Calculated properties

Within DFT (r2SCAN), the (21-31) surface of Th2Mn3Al in R-3m is found to have a work function of 3.34 eV.